La,Sc-codoped polar orthorhombic (Pca2_1) ZrO2 with La on 3.12% and Sc on 3.12% of the cation sites and compensating vacancies on 1.56% of the O sites, zero stress, one Zr30LaScO63 special quasirandom structure (SQS); r2SCAN+rVV10; average Born effective charge of La 4.27 e; average Born effective charge of Zr 5.35 e; average Born effective charge of Sc 4.06 e; average Born effective charge of O -2.68 e
an O vacancy with added 2 H near the interface of amorphous La2O3 on amorphous SiO2, 0.5 Å into the amorphous La2O3 from interface 1; TASK (remark: one site in one model; a metastable level in HSE06; its depth differs with its charge; the same calculation in HSE06 missed its lab check); defect level (+1/0) above E_V of a-La2O3 1.32 eV
amorphous InGaZnO_x (In/Ga/Zn molar ratio 2/1/3), O atom (bonded to 2 In and 1 Zn; 2.39 Å from the defect) at interstitial H (charge -1; as H on metal; nearest metals Zn at 1.6 Å, In at 1.9 Å, In at 3.1 Å, In at 3.3 Å and Zn at 3.5 Å); r2SCAN (remark: such values missed their lab check; a learned potential made the glass; usually not the lowest form at this charge); nuclear quadrupole coupling constant C_Q of ¹⁷O 4.79 MHz; EFG tensor asymmetry 0.59
Si4O5N2 on (001) silicon, O atom (bonded to 2 Si at 1.62 to 1.64 Å with an angle of 167°; 5.4 Å from the defect's centre; 0.5 Å into the amorphous Si4O5N2 from the interface) at an N vacancy (charge 0; spin moment 1 μB; 1.6 Å into the amorphous Si4O5N2 from the interface) in a stack; HSE06 ΔSCF (remark: atoms' shifts narrowly missed their lab check; one small model of the interface; the mean of any spin-split line; the carrier is trapped on other atoms nearby); O 1s chemical shift relative to the same atom in the absence of the defect -0.04 eV
amorphous In-Ga-Zn oxide (In:Ga:Zn = 3:2:1), O atom (bonded to 3 In; 3.63 Å from the defect) at interstitial H (charge -1; as H on metal; nearest metals In at 1.8 Å, In at 1.9 Å, In at 2.7 Å, In at 3.0 Å and Zn at 3.2 Å); HSE06 on r2SCAN geometries (remark: such values missed their lab check; a learned potential made the glass; usually not the lowest form at this charge); nuclear quadrupole coupling constant C_Q of ¹⁷O 5.73 MHz
reaction Ni(dmap)2* → Ni(CH3N(CH3)CH2C(CH3)O)(dmap)* + H* on Al/Ni-terminated NiAl(110) precovered with 7.3 CH3 per nm², 1.64 nm² cell, dmap: 1-dimethylamino-2-propoxide; rev-vdW-DF2; C–H distance in the transition state, breaking bond 2.00 Å; modulus of the imaginary harmonic frequency of the transition structure on a rigid slab 170 cm⁻¹; net Bader charge of the adsorbate at the transition state 0.13 e; ZPE correction to E_a,fwd -0.21 eV
Mo3Si (No. 223), interstitial N diffusion, P_NH3 = P_H2 = 1 bar, hypothetical dilute solution with compound formation suppressed; PBEsol + harmonic transition-state theory on rescaled r2SCAN geometries and vibrations (remark: not checked against measurements); common logarithm of the permeability coefficient in atoms per metre per second at 100 °C -26.0; common logarithm of the permeability coefficient in atoms per metre per second at 400 °C -3.7; common logarithm of the permeability coefficient in atoms per metre per second at 800 °C 6.8
F-decorated •Si≡Si_3 center in the near-interface region of a HfSiO4/Si(001) stack, 0.7 Å deep in Si, interface 1, top HfSiO4/Si(001) interface; r2SCAN (remark: one site in one model; the site was built around H, so may be tight; a lower structure may be missing; not checked against measurements); binding energy E_b (> 0 if bound) with respect to the F interstitial 8.0 Å deep in Si, for E_F at the Si VBM 2.45 eV; fluorine binding energy relative to its interstitial position 8.0 Å into the silicon (Fermi energy at the centre of the Si band gap, positive if favourable) 2.83 eV; binding energy relative to interstitial F at a depth of 8.0 Å in the Si (positive if bound) with the Fermi level at the Si conduction band minimum 2.79 eV
lone tungsten adatom on a pseudomorphic Mo monolayer film on Ta(110); PBEsol (remark: the same calculation in r2SCAN+rVV10 missed its lab check on metal adatoms; the added element's arrangement is assumed); E_ads (vs. isolated atom, negative = bound) -7.172 eV
dissociation step *HCOOH → *HCO + *OH on F/Rh(111) with 9.9 F atoms per nm² already on the surface, slab cell with a surface area of 1.01 nm²; optB88-vdW//rev-vdW-DF2 (remark: the same calculation in rev-vdW-DF2 missed its lab check on clean surfaces' barriers; the layer rearranges into a higher form than its reference, and a lower one may exist; the clean surface's value is doubtful); E_TS(covered) − E_TS(clean), both relative to the gas phase 0.73 eV
a shorted capacitor of polar (Pca21) Hf0.5Zr0.5O2 (111) between Ru(0001) electrodes, 6 cation planes thick, ordered alloy, hcp Ru strained to fit the film, abrupt single-domain model, polarization counted from cubic fluorite, with Mg in place of all the outermost cations and 1 O removed for each outermost cation at its top interface, polarized toward the top interface, at the interface that the polarization points away from; r2SCAN+rVV10 (remark: not checked against measurements); area-normalised count of contacts from film oxygen to electrode ruthenium 11.0 per nm²; shortest contact distance between film O and electrode Ru atoms 1.98 Å; mean separation of film O and electrode Ru atoms in contact across the interface 2.18 Å; area-normalised count of contacts from film zirconium to electrode ruthenium 17.7 per nm²; shortest contact distance between film Zr and electrode Ru atoms 2.96 Å; mean separation of film Zr and electrode Ru atoms in contact across the interface 3.45 Å
a 6-atom Mn cluster on TiN(111), with a full layer of O in the places of the next N, unreacted with the surface; r2SCAN+rVV10 (remark: this method missed its lab check; a larger cell may hold a lower, longer shape; an idealized termination); energy change on going from the flat-lying to the heaped or upright form 0.09 eV